Computed values

Within binary-encounter-Bethe (BEB) theory on Hartree-Fock orbitals with an ωB97M-V threshold, gaseous Hf(vinyl)Cl3 (name: trichloro(vinyl)hafnium) (remark: not checked against measurements; Hartree-Fock's electronic state may differ from DFT's) is found to have a total electron-impact ionization cross section Q_ion(12 eV) of 0.214 Å², a total electron-impact ionization cross section Q_ion(15 eV) of 1.81 Å², a total electron-impact ionization cross section Q_ion(20 eV) of 6.05 Å², a total electron-impact ionization cross section Q_ion(30 eV) of 11.6 Å², a total electron-impact ionization cross section Q_ion(50 eV) of 16.1 Å² and a total electron-impact ionization cross section Q_ion(70 eV) of 17.0 Å².

Within binary-encounter-Bethe (BEB) theory on Hartree-Fock orbitals with an ωB97M-V threshold, gaseous NMe (name: methylnitrogen) (remark: not checked against measurements) is found to have a total electron-impact ionization cross section Q_ion(12 eV) of 0.0936 Å², a total electron-impact ionization cross section Q_ion(15 eV) of 0.413 Å², a total electron-impact ionization cross section Q_ion(20 eV) of 1.28 Å², a total electron-impact ionization cross section Q_ion(30 eV) of 2.78 Å², a total electron-impact ionization cross section Q_ion(50 eV) of 4.15 Å² and a total electron-impact ionization cross section Q_ion(70 eV) of 4.51 Å².

gaseous SeO(OH)2 (name: dihydroxooxoselenium) was studied in binary-encounter-Bethe (BEB) theory on Hartree-Fock orbitals with an ωB97M-V threshold (remark: not checked against measurements), where its total electron-impact ionization cross section Q_ion(12 eV) equals 0.0881 Å², its total electron-impact ionization cross section Q_ion(15 eV) equals 0.470 Å², its total electron-impact ionization cross section Q_ion(20 eV) equals 1.74 Å², its total electron-impact ionization cross section Q_ion(30 eV) equals 4.18 Å², its total electron-impact ionization cross section Q_ion(50 eV) equals 6.62 Å² and its total electron-impact ionization cross section Q_ion(70 eV) equals 7.49 Å².

gaseous CdBr2 (name: cadmium dibromide) was studied in binary-encounter-Bethe (BEB) theory on Hartree-Fock orbitals with an ωB97M-V threshold (remark: not checked against measurements), where its total electron-impact ionization cross section Q_ion(12 eV) equals 0.538 Å², its total electron-impact ionization cross section Q_ion(15 eV) equals 2.66 Å², its total electron-impact ionization cross section Q_ion(20 eV) equals 5.55 Å², its total electron-impact ionization cross section Q_ion(30 eV) equals 9.00 Å², its total electron-impact ionization cross section Q_ion(50 eV) equals 11.6 Å² and its total electron-impact ionization cross section Q_ion(70 eV) equals 11.9 Å².

gaseous InMeCl2 (name: dichloro(methyl)indium) was studied in binary-encounter-Bethe (BEB) theory on Hartree-Fock orbitals with an ωB97M-V threshold (remark: not checked against measurements), where its total electron-impact ionization cross section Q_ion(12 eV) equals 0.139 Å², its total electron-impact ionization cross section Q_ion(15 eV) equals 1.62 Å², its total electron-impact ionization cross section Q_ion(20 eV) equals 4.68 Å², its total electron-impact ionization cross section Q_ion(30 eV) equals 8.60 Å², its total electron-impact ionization cross section Q_ion(50 eV) equals 12.0 Å² and its total electron-impact ionization cross section Q_ion(70 eV) equals 12.7 Å².

Within binary-encounter-Bethe (BEB) theory on Hartree-Fock orbitals with an ωB97M-V threshold, gaseous SnCl3(OMe) (name: trichloro(methoxo)tin) (remark: not checked against measurements) is found to have a total electron-impact ionization cross section Q_ion(12 eV) of 0.198 Å², a total electron-impact ionization cross section Q_ion(15 eV) of 1.51 Å², a total electron-impact ionization cross section Q_ion(20 eV) of 5.26 Å², a total electron-impact ionization cross section Q_ion(30 eV) of 10.6 Å², a total electron-impact ionization cross section Q_ion(50 eV) of 15.2 Å² and a total electron-impact ionization cross section Q_ion(70 eV) of 16.1 Å².

Within binary-encounter-Bethe (BEB) theory on Hartree-Fock orbitals with an ωB97M-V threshold, gaseous AlBr3(C2H4) (name: tribromo(ethylene)aluminium) (remark: not checked against measurements) is found to have a total electron-impact ionization cross section Q_ion(12 eV) of 0.634 Å², a total electron-impact ionization cross section Q_ion(15 eV) of 3.50 Å², a total electron-impact ionization cross section Q_ion(20 eV) of 8.29 Å², a total electron-impact ionization cross section Q_ion(30 eV) of 14.3 Å², a total electron-impact ionization cross section Q_ion(50 eV) of 18.6 Å² and a total electron-impact ionization cross section Q_ion(70 eV) of 19.0 Å².

Within binary-encounter-Bethe (BEB) theory on Hartree-Fock orbitals with an ωB97M-V threshold, gaseous HfCl4(SMe2) (name: tetrachloro(dimethyl sulfide)hafnium) (remark: not checked against measurements; Hartree-Fock's electronic state may differ from DFT's) is found to have a total electron-impact ionization cross section Q_ion(12 eV) of 0.307 Å², a total electron-impact ionization cross section Q_ion(15 eV) of 2.59 Å², a total electron-impact ionization cross section Q_ion(20 eV) of 8.49 Å², a total electron-impact ionization cross section Q_ion(30 eV) of 16.5 Å², a total electron-impact ionization cross section Q_ion(50 eV) of 23.0 Å² and a total electron-impact ionization cross section Q_ion(70 eV) of 24.2 Å².

gaseous SiH2MeCl (name: chloro(methyl)silane) was studied in binary-encounter-Bethe (BEB) theory on Hartree-Fock orbitals with an ωB97M-V threshold (remark: not checked against measurements), where its total electron-impact ionization cross section Q_ion(12 eV) equals 0.0970 Å², its total electron-impact ionization cross section Q_ion(15 eV) equals 1.01 Å², its total electron-impact ionization cross section Q_ion(20 eV) equals 3.40 Å², its total electron-impact ionization cross section Q_ion(30 eV) equals 6.77 Å², its total electron-impact ionization cross section Q_ion(50 eV) equals 9.33 Å² and its total electron-impact ionization cross section Q_ion(70 eV) equals 9.74 Å².

gaseous Hf(CF3)Cl3 (name: trichloro(trifluoromethyl)hafnium) was studied in binary-encounter-Bethe (BEB) theory on Hartree-Fock orbitals with an ωB97M-V threshold (remark: not checked against measurements; Hartree-Fock's electronic state may differ from DFT's), where its total electron-impact ionization cross section Q_ion(12 eV) equals 0.0400 Å², its total electron-impact ionization cross section Q_ion(15 eV) equals 0.726 Å², its total electron-impact ionization cross section Q_ion(20 eV) equals 3.93 Å², its total electron-impact ionization cross section Q_ion(30 eV) equals 9.06 Å², its total electron-impact ionization cross section Q_ion(50 eV) equals 13.9 Å² and its total electron-impact ionization cross section Q_ion(70 eV) equals 15.4 Å².

gaseous BCl(OH2) (name: aquachloroboron) was studied in binary-encounter-Bethe (BEB) theory on Hartree-Fock orbitals with an ωB97M-V threshold (remark: not checked against measurements), where its total electron-impact ionization cross section Q_ion(12 eV) equals 0.199 Å², its total electron-impact ionization cross section Q_ion(15 eV) equals 0.715 Å², its total electron-impact ionization cross section Q_ion(20 eV) equals 2.26 Å², its total electron-impact ionization cross section Q_ion(30 eV) equals 4.62 Å², its total electron-impact ionization cross section Q_ion(50 eV) equals 6.58 Å² and its total electron-impact ionization cross section Q_ion(70 eV) equals 7.06 Å².

Within binary-encounter-Bethe (BEB) theory on Hartree-Fock orbitals with an ωB97M-V threshold, gaseous FeCl3 (name: iron trichloride) (remark: not checked against measurements; Hartree-Fock's electronic state may differ from DFT's) is found to have a total electron-impact ionization cross section Q_ion(12 eV) of 0.0276 Å², a total electron-impact ionization cross section Q_ion(15 eV) of 0.979 Å², a total electron-impact ionization cross section Q_ion(20 eV) of 3.89 Å², a total electron-impact ionization cross section Q_ion(30 eV) of 7.63 Å², a total electron-impact ionization cross section Q_ion(50 eV) of 10.8 Å² and a total electron-impact ionization cross section Q_ion(70 eV) of 11.4 Å².

Within binary-encounter-Bethe (BEB) theory on Hartree-Fock orbitals with an ωB97M-V threshold, gaseous GaCl2(OMe) (name: dichloro(methoxo)gallium) (remark: not checked against measurements) is found to have a total electron-impact ionization cross section Q_ion(12 eV) of 0.0987 Å², a total electron-impact ionization cross section Q_ion(15 eV) of 1.13 Å², a total electron-impact ionization cross section Q_ion(20 eV) of 3.88 Å², a total electron-impact ionization cross section Q_ion(30 eV) of 7.92 Å², a total electron-impact ionization cross section Q_ion(50 eV) of 11.5 Å² and a total electron-impact ionization cross section Q_ion(70 eV) of 12.4 Å².

Within binary-encounter-Bethe (BEB) theory on Hartree-Fock orbitals with an ωB97M-V threshold, gaseous SiOFBr (name: bromofluorooxosilicon) (remark: not checked against measurements) is found to have a total electron-impact ionization cross section Q_ion(12 eV) of 0.0505 Å², a total electron-impact ionization cross section Q_ion(15 eV) of 0.655 Å², a total electron-impact ionization cross section Q_ion(20 eV) of 2.25 Å², a total electron-impact ionization cross section Q_ion(30 eV) of 4.81 Å², a total electron-impact ionization cross section Q_ion(50 eV) of 7.17 Å² and a total electron-impact ionization cross section Q_ion(70 eV) of 7.86 Å².

gaseous HfCl4(NCMe) (name: (acetonitrile)tetrachlorohafnium) was studied in binary-encounter-Bethe (BEB) theory on Hartree-Fock orbitals with an ωB97M-V threshold (remark: not checked against measurements; Hartree-Fock's electronic state may differ from DFT's), where its total electron-impact ionization cross section Q_ion(12 eV) equals 0.319 Å², its total electron-impact ionization cross section Q_ion(15 eV) equals 2.64 Å², its total electron-impact ionization cross section Q_ion(20 eV) equals 7.84 Å², its total electron-impact ionization cross section Q_ion(30 eV) equals 14.9 Å², its total electron-impact ionization cross section Q_ion(50 eV) equals 20.6 Å² and its total electron-impact ionization cross section Q_ion(70 eV) equals 21.8 Å².

Within binary-encounter-Bethe (BEB) theory on Hartree-Fock orbitals with an ωB97M-V threshold, gaseous ScH3 (name: scandium trihydride) (remark: not checked against measurements; Hartree-Fock's electronic state may differ from DFT's) is found to have a total electron-impact ionization cross section Q_ion(12 eV) of 0.638 Å², a total electron-impact ionization cross section Q_ion(15 eV) of 1.95 Å², a total electron-impact ionization cross section Q_ion(20 eV) of 3.55 Å², a total electron-impact ionization cross section Q_ion(30 eV) of 5.14 Å², a total electron-impact ionization cross section Q_ion(50 eV) of 5.86 Å² and a total electron-impact ionization cross section Q_ion(70 eV) of 5.78 Å².